BaSrZr$_{2}$O$_{6}$ (Amm2, #38) (biaxially strained by +1.2% in the (001) plane) was studied in PBEsol (remark: doubtful), where its CBM effective mass equals 0.55 mₑ.